Calculated properties

Si(100)-(2×1), with one OH and one H on each dimer, and every OH on the same side of the row, reaction O-H* + GaMe3 → O-GaMe2* + CH4 (first ligand exchange), 1.18 nm² cell
functional: rev-vdW-DF2//r2SCAN+rVV10
remark: not checked against measurements
E_ads of the unreacted molecule (negative = bound): -0.75 eV
energy of reaction between isolated reactants and isolated products: -1.56 eV
E(adsorbed products) − E(separated reactants), before desorption: -1.47 eV

bare Co(0001), tetrakis(dimethylamido)hafnium adsorbed on a full inhibitor layer of aniline (bound by aniline → C6H6N* + ½ H2; 2.0 per nm²), 1.47 nm² cell
functional: optB88-vdW//r2SCAN+rVV10
remark: not checked against measurements; the inhibitors move aside, over an unknown barrier
molecular adsorption energy, E(surface + molecule) − E(surface) − E(molecule): -1.29 eV

amorphous InGaO_x (In/Ga = 1/5), O atom (bonded to 1 In and 2 Ga; 2.97 Å from the defect) at interstitial H (charge +1; as a hydroxyl; nearest metals Ga at 2.4 Å, Ga at 2.5 Å, In at 2.5 Å, Ga at 2.8 Å and Ga at 2.9 Å)
functional: HSE06 on r2SCAN geometries
remark: such values missed their lab check; a learned potential made the glass
nuclear quadrupole coupling constant C_Q of ¹⁷O: 5.16 MHz

Ga2O3 with an amorphous structure, O atom (bonded to 2 Ga; to 3 Ga without the defect; 2.88 Å from the defect) at an O vacancy holding one H (charge -1; as H on metal; the missing O was bonded to 3 Ga; nearest metals Ga at 1.6 Å, Ga at 1.9 Å, Ga at 2.4 Å, Ga at 3.2 Å and Ga at 3.5 Å)
functional: LAK on r2SCAN geometries
remark: such values missed their lab check; a learned potential made the glass; metals trap two of the electrons, and in HSE06 such forms are almost never as stable as charge +1
nuclear quadrupole coupling constant C_Q of ¹⁷O: 5.38 MHz

a-InGaZnO4 at a low density of 5.53 g/cm³, O atom (neighbours Ga at 1.81 Å (which has 4 O), Zn at 2.11 Å (4 O), In at 2.24 Å (4 O), In at 2.49 Å (5 O); 2.14 Å from the defect) at an O vacancy (charge +2; the missing O was bonded to 2 In and 1 Ga; nearest metals In at 2.2 Å, Ga at 2.3 Å, In at 2.4 Å, In at 3.3 Å and Ga at 3.6 Å)
functional: LAK ΔSCF on r2SCAN geometries
remark: not checked against measurements; a learned potential made the glass; without the cell's charged background, about 0.2 eV higher per unit of positive charge
ΔE_B(O 1s) with respect to the pristine-film O average: 0.99 eV

ferroelectric LiTaO3 in R3c, Mo on Li's site
functional: DD-RSH-CAM
remark: a further charge may be stable
maximum stable charge state: 5 e
lowest stable charge state: -1 e

wurtzite AlN with Lu on 33.3% of the cation sites, (0001) film at +3% biaxial strain, one quasi-random Al32Lu16N48 cell, single domain
functional: r2SCAN+rVV10
remark: this method missed its lab check
substrate-clamped piezoelectric constant d33,f in the out-of-plane direction: 15.86 pm/V

gaseous tantalum pentachloride (TaCl5), Cl atom (bonded to Ta; Cl-Ta 2.32 Å; one of 2 alike), isolated gas-phase molecule
functional: HSE06 ΔSCF on r2SCAN+rVV10 geometries
remark: its lab check passed, but lacked some of these elements
binding energy E_b of the chlorine 2p3/2 level with respect to the vacuum level on a scale anchored to one measured peak: 205.58 eV
Cl 2p3/2 core-level shift with respect to H-bound Cl in gaseous HCl: -1.81 eV

gas-phase electron-impact dissociative ionization TiHCl3 + e⁻ → Cl⁺ + TiHCl2 + 2e⁻
functional: ωB97M-V//ωB97X-D3(BJ)
remark: not checked against measurements
reaction threshold energy from thermochemistry at 0 K: 16.98 eV

the reaction Ta((CH3)3CN)(N(CH3)2)N* → Ta((CH3)3CN)(N(CH3)2)* + N* on N-terminated ε-TaN(10-11)
functional: optB88-vdW//rev-vdW-DF2
remark: this method puts whole depositions too far uphill
ΔE_rxn (species adsorbed separately): 0.50 eV

hydroxylated α-cristobalite SiO2(101) (single silanols, 4.9 OH/nm²), band of the antisymmetric deformation of SiH3 bonded to O (2 modes per cell) at the reacting site after the step Hf-O-H* + SiH3(NiPr2) → Hf-O-SiH3* + HNiPr2 (earlier: HfCl4 binds at O-H and loses Cl as HCl, then H2O replaces the grafted group's Cl with OH, releasing HCl (three times)), 1.6 nm² surface cell
functional: rev-vdW-DF2
remark: such values missed their lab check in r2SCAN+rVV10; the product may have lower forms
intensity-weighted centroid of the harmonic frequencies: 928 cm⁻¹

amorphous In-Ga-Zn-O (In:Ga:Zn = 1:3:2), Ga atom (bonded to 4 O; 3.60 Å from the defect) at interstitial H (charge -1; as H on metal; nearest metals Zn at 1.7 Å, Zn at 2.1 Å, Ga at 2.5 Å, In at 3.2 Å and Zn at 3.4 Å)
functional: r2SCAN
remark: such values missed their lab check; a learned potential made the glass; usually not the lowest form at this charge
quadrupole interaction constant C_Q of the ⁷¹Ga nucleus: -22.7 MHz
asymmetry parameter η of the electric field gradient tensor: 0.55

free-standing wurtzite (P6_3mc) AlN(0001) slab with 4 cation layers, 2×2 cell (33 Å²), adsorbed ion pairs at 3 per cell, F⁻ on the positive face, H⁺ on the negative face
functional: one-shot HSE06 on r2SCAN+rVV10 orbitals and geometries
remark: not checked against measurements
surface formation energy (mean of both faces, relative to the crystal and free HF at 0 K): -0.1 J/m²
total energy referenced to the bulk P63mc wurtzite crystal and isolated HF molecules (T = 0 K): -13.2 meV per cation

the reaction Al(N(CH3)2)2(CH3)* → Al(N(CH3)2)(CH3)* + N(CH3)2* on Al-terminated γ-TiAl(110)
functional: RPBE//rev-vdW-DF2
remark: this method puts whole depositions too far uphill
ΔE_rxn (species adsorbed separately): 0.00 eV

a rearranged form of amorphous Al2O3 with OH, after adsorbing 1.8 HF per nm², 1.11 nm² cell
functional: RPBE//r2SCAN+rVV10
remark: a rebuilt layer, which a real surface needn't reach; one patch of a glass that a learned potential made
vacuum-level shift ΔE_vac from the unmodified surface, with the slab-interior potential as reference: -0.02 eV

fragmentation of surface-bound Co(CO)(NO) into surface-bound Co(NO) and CO on CoSi(100) with Co/Si termination and a pre-existing Si adlayer of 15.4 atoms nm⁻², supercell area of 1.17 nm²
functional: RPBE//rev-vdW-DF2
remark: this method puts whole depositions too far uphill; the surface itself rearranges; the layer rearranges into a higher form than its reference, and a lower one may exist
ΔE_rxn (species adsorbed separately): -0.01 eV

the reaction Co(acac)* → Co(CH3C(O)CHC(CH2)O)* + H* on Al/Co-terminated CoAl(110), acac: acetylacetonate
functional: RPBE//rev-vdW-DF2
remark: this method puts whole depositions too far uphill; the program warned about an electronic state
ΔE_rxn (species adsorbed separately): -0.51 eV

gas-phase protolytic ligand exchange between WCl5 and (CH3)2NNH2 forming W(CH3N(CH3)NH)Cl4 and HCl
functional: transition-state theory with Eckart tunneling on ωB97M-V//ωB97X-D3(BJ)
remark: this method missed its lab check on rates; overstated, as the saddle lies below the reactants; strong spin-orbit coupling is left out
log10 k at 100 °C (high-pressure limit, k in cm³ molecule⁻¹ s⁻¹): -11.1
log10 k at 200 °C (high-pressure limit, k in cm³ molecule⁻¹ s⁻¹): -12.0
log10 k at 300 °C (high-pressure limit, k in cm³ molecule⁻¹ s⁻¹): -12.6
log10 k at 400 °C (high-pressure limit, k in cm³ molecule⁻¹ s⁻¹): -12.9

zinc-blende GaP in F-43m, substitutional fluorine on the phosphorus site (FP), q = 0, F displaced into an interstitial–vacancy-like geometry, n_def = 1 × 10²⁰ cm⁻³
functional: PBEsol (partly with r2SCAN force constants) + T-matrix and Boltzmann transport
remark: the same calculation in r2SCAN missed its lab check; rough, as an atom is too loosely held to be harmonic
average phonon-defect relaxation rate 1/τ at 0.5 THz, mass mismatch only: 0.00032 ns⁻¹
average phonon-defect relaxation rate 1/τ at 1 THz, mass mismatch only: 0.0055 ns⁻¹
average phonon-defect relaxation rate 1/τ at 1.5 THz, mass mismatch only: 0.033 ns⁻¹
average phonon-defect relaxation rate 1/τ at 2 THz, mass mismatch only: 0.15 ns⁻¹
average phonon-defect relaxation rate 1/τ at 3 THz, mass mismatch only: 1.4 ns⁻¹

reaction CHCHCHCHC* + O* → CHCCHCHC* + OH* on the W(110) surface
functional: rev-vdW-DF2
remark: not checked against measurements
ΔE_rxn (species adsorbed separately): 0.44 eV

the Σ67 (337)[1-10] symmetric tilt grain boundary in fcc Cu
functional: RPBE
remark: the same calculation in r2SCAN missed its lab check; a lower structure may exist; may depend on the cell's size
grain boundary energy per unit area: 0.536 J/m²

reaction MoO2Cl2* + Si* → MoO2Cl* + SiCl* on Si-terminated tetragonal MoSi2(112) precovered with 16.9 Si per nm², supercell area of 1.24 nm²
functional: optB88-vdW//rev-vdW-DF2
remark: the same calculation in rev-vdW-DF2 missed its lab check on clean surfaces' barriers; the surface itself rearranges; the layer rearranges into a lower form than its reference; the layer has a lower arrangement that the search missed; the barrier may be too low, as DFT didn't follow the whole path; DFT didn't follow the whole path
activation energy relative to the separately adsorbed reactants: 0.28 eV

an isolated pair of neutral Al and Nb atoms, lowest electronic state found, head-on collision, by centre-of-mass energy
functional: scalar-relativistic r2SCAN
remark: not checked against measurements
internuclear separation at closest approach for E = 1 eV: 1.914 Å
internuclear separation at closest approach for E = 3 eV: 1.777 Å
internuclear separation at closest approach for E = 10 eV: 1.542 Å
internuclear separation at closest approach for E = 30 eV: 1.291 Å
internuclear separation at closest approach for E = 100 eV: 1.011 Å
internuclear separation at closest approach for E = 300 eV: 0.740 Å

monoclinic HfO2, substitutional lithium on the hafnium site (LiHf), total spin moment of 1 μB in the -2 charge state and 0 μB in the -3 charge state
functional: HSE06
remark: one charge is never the lowest (negative U); the host also self-traps holes; such energies were too low in their lab check
vertical photoionisation energy for hole release from charge state -2: 2.89 eV

process Si(CH3)(OSiH3)3 + H2O → Si(OH)(CH3)(OSiH3)2 + SiH3(OH) in the aqueous phase, purely implicit solvation in pure water, undissociated molecules at 1 M
functional: DLPNO-CCSD(T)/CBS//B3LYP-D4 plus ωB97M-V/SMD solvation
remark: checked against only a few measurements
Δ_rG(25 °C): 7.1 kJ/mol

H⁻ production by DEA to gas-phase GeH2(NH3) with GeH(NH3) as the neutral fragment
functional: r2SCAN-D4//ωB97X-D3(BJ)
remark: not checked against measurements
reaction threshold energy from thermochemistry at 0 K: 2.25 eV

amorphous InZnO_x (In/Zn = 1/5), Zn atom (bonded to 4 O; 3.56 Å from the defect) at an O vacancy (charge +2; the missing O was bonded to 4 Zn; nearest metals Zn at 1.9 Å, Zn at 2.3 Å, Zn at 2.3 Å, Zn at 2.6 Å and Zn at 3.1 Å)
functional: r2SCAN
remark: such values missed their lab check; a learned potential made the glass
electric quadrupole interaction constant C_Q(⁶⁷Zn): -16.7 MHz
asymmetry parameter η of the electric field gradient tensor: 0.88

calcium-doped Hf0.5Zr0.5O2, antipolar orthorhombic phase (Pbca), 3.12% of cation sites doped, 1.56% of oxygen sites vacant as compensation, in-plane lattice fixed to the polar phase's (001) plane at -2% biaxial strain, most stable orientation of this phase, one Zr16Hf15CaO63 special quasirandom structure
functional: LDA
remark: not checked against measurements
energy difference from the polar Pca2_1 film, E − E_film(Pca2_1): -45.3 meV per formula unit

free-standing monolayer 1H-MoS2 with one Re_Mo substitutional defect and one adsorbed Fe atom, TS for passing through the sheet
functional: r2SCAN+rVV10
normal distance to the central plane of the 2D layer: 0.00 Å
QTAIM charge of Fe: 0.53 e
Hirshfeld spin population of Fe, N↑ − N↓: 1.35 μ_B
total magnetic moment: 1 μ_B
shortest iron–molybdenum distance: 2.25 Å
shortest iron–rhenium distance: 2.25 Å

In2O3 with an amorphous structure, O atom (bonded to 4 In; 3.66 Å from the defect) at an O vacancy holding two H (charge 0; as two H on metals; the missing O was bonded to 4 In; nearest metals In at 2.1 Å, In at 2.4 Å, In at 2.7 Å, In at 2.8 Å and In at 3.5 Å)
functional: r2SCAN
remark: such values missed their lab check; a learned potential made the glass; includes a lasting rearrangement of the glass
nuclear quadrupole coupling constant C_Q of ¹⁷O: -3.23 MHz
asymmetry parameter η of the electric field gradient tensor: 0.71

clean Mo(110), C atom (in C5H4; bonded to H and 2 C, and to 2 Mo of the surface; one of 2 alike) of the adsorbed product of the step C5H5* → C5H4* + H* (earlier: Cp is adsorbed alone), areal coverage of 0.89 per square nanometer
functional: RPBE ΔSCF on r2SCAN+rVV10 geometries
remark: its lab check passed, but had no case like this; the product may have lower forms
C 1s BE (vs. E_F, one-point calibration to experiment): 284.66 eV

the gas-phase dissociative electron attachment e⁻ + MoCp(CO)2(NO) → Mo(CO)2(NO)⁻ + Cp
functional: B2GP-PLYP-D3(BJ)//ωB97X-D3(BJ)
remark: not checked against measurements
reaction threshold energy from thermochemistry at 0 K: 3.52 eV